DFT results

At the DFT-PBEsol level, neutral antisite Al on the La sublattice in LaRuPd2Al4 (No. 166) (32-atom cell, from the pure elements) shows a formation enthalpy of 2.89 eV. At the r2SCAN+D3(BJ)-ATM level, the neutral In vacancy (site 4 of 4) in Mg2In9Sn (No. 123) (24-atom cell, from the pure elements) shows a formation enthalpy of 0.41 eV. According to DFT-r2SCAN, the neutral S vacancy (next to 2 Cd and 2 Zn) in Cd2ZnS2Se (No. 146) (48-atom cell, from the pure elements) has a formation enthalpy of 2.97 eV. According to DFT-HSE06, neutral H at an interstitial site in MnPdP (No. 189) (27-atom cell, from the pure elements) (remark: doubtful: it includes the strain energy of another functional's geometry) has a formation enthalpy of 1.40 eV. According to DFT-r2SCAN, neutral antisite Hf on the Pd sublattice in Hf2PdNi3Al2 (No. 156) (32-atom cell, from the pure elements) has a formation enthalpy of 3.05 eV. At the DFT-HSE06 level, neutral antisite Cr on the Ga sublattice in CrGaAl2 (No. 139) (32-atom cell, from the pure elements) (remark: doubtful: it includes the strain energy of another functional's geometry) shows a formation enthalpy of 0.24 eV. According to r2SCAN+D3(BJ), the neutral In vacancy in RbInP (No. 12) (36-atom cell, from the pure elements) has a formation enthalpy of 3.00 eV. At the BEEF-vdW level, neutral C at an interstitial site in AgSn2 (No. 139) (27-atom cell, Ag-rich) (remark: doubtful: it includes the strain energy of another functional's geometry) shows a formation enthalpy of 3.33 eV. According to PET-OMat-S (machine-learned potential), a neutral Si vacancy in ZrPtSi (P63mc) (36-atom cell, from the pure elements) has a formation enthalpy of 2.60 eV. At the vdW-DF-C09 level, a neutral Zr vacancy in Zr2V3W (R-3m) (24-atom cell, from the pure elements) (remark: doubtful: it includes the strain energy of another functional's geometry) shows a formation enthalpy of 5.33 eV. At the DFT-PBEsol level, the neutral Pt vacancy (next to 4 Ni, 4 Pt and 4 V) in V3Pt4Ni (No. 47) (32-atom cell, from the pure elements) shows a formation enthalpy of 2.83 eV. According to DFT-HSE06, neutral O at an interstitial site in Ir7Pt (No. 225) (32-atom cell, Pt-rich) (remark: doubtful: it includes the strain energy of another functional's geometry) has a formation enthalpy of 2.49 eV.